formula	case	functional	remark	result
gaseous ZnCl(hmds)⁺	doublet, cation of: (bis(trimethylsilyl)amido)chlorozinc	ωB97X-D3(BJ)	-	Zn–Cl interatomic distance 2.059 angstrom; Zn–N interatomic distance 1.886 angstrom; Cl–Zn–N interatomic angle 180 °
Co(tmeda)(C2H4)Cl adsorbed on Al/Co-terminated CoAl(110)	tmeda: tetramethylethylenediamine	rev-vdW-DF2	a pose with a barely broken bond is lower; some starts fell apart, so it may be short-lived	shortest Co–Al bond length between adsorbate and surface 2.38 angstrom; d_min(Co_ads-Co_surf) 2.66 angstrom; shortest C–Co bond length between adsorbate and surface 2.04 angstrom; shortest C–Al bond length between adsorbate and surface 2.23 angstrom; shortest H–Co bond length between adsorbate and surface 1.78 angstrom; shortest N–Al bond length between adsorbate and surface 2.34 angstrom
ZrO2 in the tetragonal P42/nmc structure with Gd replacing 6.25% of the cations, charge-balanced by vacancies on 1.56% of the O sites	stress-free, one quasi-random Zr30Gd2O63 cell	r2SCAN+rVV10	-	cell volume normalised by the number of cation sites 33.81 Å³
amorphous InGaO_x (In/Ga = 1/1)	Ga atom (bonded to 4 O; 3.03 Å from the defect) at interstitial H (charge +1; as a hydroxyl; nearest metals In at 2.6 Å, In at 2.7 Å, In at 2.7 Å, In at 3.0 Å and Ga at 3.0 Å)	HSE06 on r2SCAN geometries	such values missed their lab check; a learned potential made the glass; includes a lasting rearrangement of the glass	nuclear quadrupole coupling constant C_Q of ⁷¹Ga 26.4 MHz